Calculated properties

half-Heusler TiIrAs (space group No. 216); derived from r2SCAN and from the RPA on formation and cohesion (on r2SCAN's orbitals); ΔE_f(RPA) − ΔE_f(DFT): 0.12 eV per atom